First-principles data

r²SCAN+rVV10 predicts that SrLaTeSe in R3m has a number of 5d electrons per lanthanum atom in filled states of 2.2, a number of 4f electrons per lanthanum atom in filled states of 0.2, a normalized first moment of the occupied La 4f projected density of states about E_F of -2.60 eV, a number of 5s electrons per tellurium atom in filled states of 1.7, a normalized first moment of the occupied Te 5s projected density of states about E_F of -12.09 eV and a number of 5p electrons per tellurium atom in filled states of 4.8. r²SCAN+rVV10 gives K1 P1 Sr1 Te4 in P21/m a number of 5p electrons per tellurium atom in filled states of 4.6 and a barycentre of the filled part of the Te 5p band referenced to the valence band edge E_v of -1.76 eV. r2SCAN gives Cu1 Ga1 Y2 in P4/mmm a number of 4p electrons per gallium atom in filled states of 2.5 and a normalized first moment of the occupied Ga 4p projected density of states about E_F of -1.95 eV. r²SCAN+U gives CsNa2Fe3(P2O7)2Cl in C2/c a number of 2p electrons per oxygen atom in filled states of 5.1, a barycentre of the filled part of the O 2p band referenced to the valence band edge E_v of -4.44 eV, a number of 3p electrons per chlorine atom in filled states of 5.7 and a barycentre of the filled part of the Cl 3p band referenced to the valence band edge E_v of -3.05 eV. r2SCAN predicts that As2 Cs2 O6 Sn1 in P-3m1 has a number of 4s electrons per arsenic atom in filled states of 1.3, a barycentre of the filled part of the As 4s band referenced to the valence band edge E_v of -6.83 eV, a number of 4p electrons per arsenic atom in filled states of 1.8, a barycentre of the filled part of the As 4p band referenced to the valence band edge E_v of -3.64 eV, a number of 2p electrons per oxygen atom in filled states of 5.0 and a barycentre of the filled part of the O 2p band referenced to the valence band edge E_v of -2.86 eV. r2SCAN predicts that Au1 Ir1 La1 Sn2 in P4/nmm has a number of 5d electrons per gold atom in filled states of 9.6, a normalized first moment of the occupied Au 5d projected density of states about E_F of -4.87 eV, a number of 5s electrons per tin atom in filled states of 1.4, a normalized first moment of the occupied Sn 5s projected density of states about E_F of -7.86 eV, a number of 5p electrons per tin atom in filled states of 2.8 and a normalized first moment of the occupied Sn 5p projected density of states about E_F of -3.21 eV. r²SCAN+U gives B2 Mn1 O5 Sr1 in Pbca a number of 3d electrons per manganese atom in filled states of 5.2, a barycentre of the filled part of the Mn 3d band referenced to the valence band edge E_v of -2.10 eV, a number of 2p electrons per boron atom in filled states of 1.1, a barycentre of the filled part of the B 2p band referenced to the valence band edge E_v of -5.67 eV, a number of 2p electrons per oxygen atom in filled states of 5.1 and a barycentre of the filled part of the O 2p band referenced to the valence band edge E_v of -3.88 eV. r2SCAN predicts that CaCu2Zn5 in Immm has a number of 3d electrons per copper atom in filled states of 9.8, a normalized first moment of the occupied Cu 3d projected density of states about E_F of -3.34 eV, a number of 3d electrons per zinc atom in filled states of 10 and a normalized first moment of the occupied Zn 3d projected density of states about E_F of -7.45 eV. r2SCAN gives La4 Si2 Sn5 in P2/m a number of 5d electrons per lanthanum atom in filled states of 2.2, a normalized first moment of the occupied La 5d projected density of states about E_F of -2.20 eV, a number of 4f electrons per lanthanum atom in filled states of 0.2, a normalized first moment of the occupied La 4f projected density of states about E_F of -1.46 eV, a number of 5s electrons per tin atom in filled states of 1.4 and a normalized first moment of the occupied Sn 5s projected density of states about E_F of -7.26 eV. r2SCAN predicts that In2SnS4 in Cmcm has a number of 5s electrons per indium atom in filled states of 0.9, a barycentre of the filled part of the In 5s band referenced to the valence band edge E_v of -6.50 eV, a number of 5p electrons per indium atom in filled states of 1.5, a number of 5s electrons per tin atom in filled states of 1.9, a barycentre of the filled part of the Sn 5s band referenced to the valence band edge E_v of -5.31 eV and a number of 5p electrons per tin atom in filled states of 1.5. r2SCAN predicts that Cd3 Sc1 in P63/mmc has a number of 3d electrons per scandium atom in filled states of 2.3, a normalized first moment of the occupied Sc 3d projected density of states about E_F of -1.38 eV, a number of 4d electrons per cadmium atom in filled states of 10 and a normalized first moment of the occupied Cd 4d projected density of states about E_F of -9.20 eV. r2SCAN predicts that Co8 Ru1 Se8 in Fm-3m has a number of 3d electrons per cobalt atom in filled states of 7.9, a normalized first moment of the occupied Co 3d projected density of states about E_F of -2.08 eV, a number of 4d electrons per ruthenium atom in filled states of 7.3, a normalized first moment of the occupied Ru 4d projected density of states about E_F of -2.52 eV, a number of 4p electrons per selenium atom in filled states of 4.4 and a normalized first moment of the occupied Se 4p projected density of states about E_F of -4.82 eV. r2SCAN predicts that Ba1 O4 P1 Rb1 in Pnma has a number of 4p electrons per rubidium atom in filled states of 6.0, a barycentre of the filled part of the Rb 4p band referenced to the valence band edge E_v of -8.77 eV, a number of 5p electrons per barium atom in filled states of 5.9, a barycentre of the filled part of the Ba 5p band referenced to the valence band edge E_v of -10.36 eV, a number of 3p electrons per phosphorus atom in filled states of 1.1 and a barycentre of the filled part of the P 3p band referenced to the valence band edge E_v of -4.33 eV. r2SCAN predicts that Ag1 Au1 La1 Si2 in I-4m2 has a number of 5d electrons per lanthanum atom in filled states of 2.3, a normalized first moment of the occupied La 5d projected density of states about E_F of -2.81 eV, a number of 4f electrons per lanthanum atom in filled states of 0.2, a normalized first moment of the occupied La 4f projected density of states about E_F of -2.02 eV, a number of 4d electrons per silver atom in filled states of 9.7 and a normalized first moment of the occupied Ag 4d projected density of states about E_F of -5.58 eV. r2SCAN predicts that Hf2 Sc8 Zr1 in C2/m has a number of 3d electrons per scandium atom in filled states of 1.8, a normalized first moment of the occupied Sc 3d projected density of states about E_F of -0.96 eV, a number of 5d electrons per hafnium atom in filled states of 3.2, a normalized first moment of the occupied Hf 5d projected density of states about E_F of -1.12 eV, a number of 4d electrons per zirconium atom in filled states of 3.3 and a normalized first moment of the occupied Zr 4d projected density of states about E_F of -1.17 eV. r²SCAN+U gives Br6 Cd1 Pu1 Rb1 in P-31c a number of 4p electrons per rubidium atom in filled states of 6.0, a barycentre of the filled part of the Rb 4p band referenced to the valence band edge E_v of -9.94 eV, a number of 4d electrons per cadmium atom in filled states of 10, a barycentre of the filled part of the Cd 4d band referenced to the valence band edge E_v of -7.72 eV, a number of 6d electrons per plutonium atom in filled states of 1.8 and a number of 5f electrons per plutonium atom in filled states of 5.2. r²SCAN+rVV10 gives Pa2 Se7 Sn2 in Imm2 a number of 6d electrons per protactinium atom in filled states of 2.7, a number of 5f electrons per protactinium atom in filled states of 1.6, a barycentre of the filled part of the Pa 5f band referenced to the valence band edge E_v of -1.67 eV, a number of 5s electrons per tin atom in filled states of 1.8, a barycentre of the filled part of the Sn 5s band referenced to the valence band edge E_v of -5.70 eV and a number of 5p electrons per tin atom in filled states of 1.7. r2SCAN predicts that Ag1 F5 Si1 in C2/c has a number of 4d electrons per silver atom in filled states of 10, a barycentre of the filled part of the Ag 4d band referenced to the valence band edge E_v of -0.35 eV, a number of 3p electrons per silicon atom in filled states of 0.6, a barycentre of the filled part of the Si 3p band referenced to the valence band edge E_v of -6.93 eV, a number of 2p electrons per fluorine atom in filled states of 5.6 and a barycentre of the filled part of the F 2p band referenced to the valence band edge E_v of -4.61 eV. r2SCAN predicts that Co5 Hf6 Mn1 in Cmmm has a number of 5d electrons per hafnium atom in filled states of 3.2, a normalized first moment of the occupied Hf 5d projected density of states about E_F of -2.47 eV, a number of 3d electrons per manganese atom in filled states of 6.0, a normalized first moment of the occupied Mn 3d projected density of states about E_F of -1.20 eV, a number of 3d electrons per cobalt atom in filled states of 7.8 and a normalized first moment of the occupied Co 3d projected density of states about E_F of -2.37 eV. r²SCAN+rVV10 gives Ca1 Hf1 Sb2 in R-3m a number of 5d electrons per hafnium atom in filled states of 2.8, a number of 5s electrons per antimony atom in filled states of 1.6, a normalized first moment of the occupied Sb 5s projected density of states about E_F of -9.38 eV, a number of 5p electrons per antimony atom in filled states of 4.2 and a normalized first moment of the occupied Sb 5p projected density of states about E_F of -2.52 eV. r²SCAN+rVV10 gives Cl6 Hg1 Zn2 in C2/c a number of 5d electrons per mercury atom in filled states of 10, a barycentre of the filled part of the Hg 5d band referenced to the valence band edge E_v of -5.07 eV, a number of 3d electrons per zinc atom in filled states of 10, a barycentre of the filled part of the Zn 3d band referenced to the valence band edge E_v of -5.04 eV, a number of 3p electrons per chlorine atom in filled states of 5.6 and a barycentre of the filled part of the Cl 3p band referenced to the valence band edge E_v of -1.62 eV. r2SCAN gives Cu1 Rh1 Zn6 in Pmm2 a number of 4d electrons per rhodium atom in filled states of 8.9, a normalized first moment of the occupied Rh 4d projected density of states about E_F of -2.48 eV, a number of 3d electrons per copper atom in filled states of 9.8, a normalized first moment of the occupied Cu 3d projected density of states about E_F of -3.47 eV, a number of 3d electrons per zinc atom in filled states of 10 and a normalized first moment of the occupied Zn 3d projected density of states about E_F of -7.74 eV. r2SCAN gives Al1 Nb6 Ta1 in Pm-3 a number of 5d electrons per tantalum atom in filled states of 3.8, a normalized first moment of the occupied Ta 5d projected density of states about E_F of -1.83 eV, a number of 4d electrons per niobium atom in filled states of 4.3, a normalized first moment of the occupied Nb 4d projected density of states about E_F of -1.76 eV, a number of 3p electrons per aluminum atom in filled states of 2.3 and a normalized first moment of the occupied Al 3p projected density of states about E_F of -2.30 eV. r2SCAN gives Ca2 In6 Pd1 in P-3m1 a number of 4d electrons per palladium atom in filled states of 9.4, a normalized first moment of the occupied Pd 4d projected density of states about E_F of -3.18 eV, a number of 5s electrons per indium atom in filled states of 1.2, a normalized first moment of the occupied In 5s projected density of states about E_F of -5.41 eV, a number of 5p electrons per indium atom in filled states of 2.2 and a normalized first moment of the occupied In 5p projected density of states about E_F of -2.84 eV. r²SCAN+U+rVV10 gives C4H8MnN2O6 in C2/c a number of 2p electrons per nitrogen atom in filled states of 3.7, a barycentre of the filled part of the N 2p band referenced to the valence band edge E_v of -6.13 eV, a number of 1s electrons per hydrogen atom in filled states of 0.6, a barycentre of the filled part of the H 1s band referenced to the valence band edge E_v of -7.33 eV, a number of 3d electrons per manganese atom in filled states of 5.2 and a barycentre of the filled part of the Mn 3d band referenced to the valence band edge E_v of -2.06 eV. r2SCAN predicts that Ga2 Gd1 Mg3 Y2 Zn1 in Amm2 has a number of 5d electrons per gadolinium atom in filled states of 2.4, a normalized first moment of the occupied Gd 5d projected density of states about E_F of -1.54 eV, a number of 4f electrons per gadolinium atom in filled states of 7.0, a normalized first moment of the occupied Gd 4f projected density of states about E_F of -5.33 eV, a number of 4d electrons per yttrium atom in filled states of 2.2 and a normalized first moment of the occupied Y 4d projected density of states about E_F of -1.50 eV. r²SCAN+rVV10 gives FrH2Cl3 in C2/c a number of 1s electrons per hydrogen atom in filled states of 0.5, a barycentre of the filled part of the H 1s band referenced to the valence band edge E_v of -4.80 eV, a number of 3p electrons per chlorine atom in filled states of 5.5 and a barycentre of the filled part of the Cl 3p band referenced to the valence band edge E_v of -1.31 eV. r2SCAN predicts that CaAgP3O9 in P-1 has a number of 4d electrons per silver atom in filled states of 9.9, a barycentre of the filled part of the Ag 4d band referenced to the valence band edge E_v of -1.02 eV, a number of 3p electrons per phosphorus atom in filled states of 1.0, a barycentre of the filled part of the P 3p band referenced to the valence band edge E_v of -6.51 eV, a number of 2p electrons per oxygen atom in filled states of 4.9 and a barycentre of the filled part of the O 2p band referenced to the valence band edge E_v of -4.07 eV. r2SCAN predicts that Al1 Ir2 Mg1 in P4/mmm has a number of 5d electrons per iridium atom in filled states of 8.4, a normalized first moment of the occupied Ir 5d projected density of states about E_F of -2.55 eV, a number of 3p electrons per aluminum atom in filled states of 2.3 and a normalized first moment of the occupied Al 3p projected density of states about E_F of -4.29 eV. r²SCAN+U gives Fe1 La1 O3 in Imma a number of 2p electrons per oxygen atom in filled states of 5.0 and a barycentre of the filled part of the O 2p band referenced to the valence band edge E_v of -2.57 eV. r²SCAN+rVV10 predicts that Ca2 Sn1 Sr1 Te4 in P2/m has a number of 5s electrons per tin atom in filled states of 1.9, a barycentre of the filled part of the Sn 5s band referenced to the valence band edge E_v of -5.45 eV, a number of 5p electrons per tin atom in filled states of 1.8, a number of 5s electrons per tellurium atom in filled states of 1.8, a barycentre of the filled part of the Te 5s band referenced to the valence band edge E_v of -10.32 eV and a number of 5p electrons per tellurium atom in filled states of 5.1. r²SCAN+rVV10 gives V2WS6 in C2/m a number of 3d electrons per vanadium atom in filled states of 3.8, a normalized first moment of the occupied V 3d projected density of states about E_F of -2.74 eV, a number of 5d electrons per tungsten atom in filled states of 4.9, a number of 3p electrons per sulfur atom in filled states of 4.4 and a normalized first moment of the occupied S 3p projected density of states about E_F of -3.57 eV.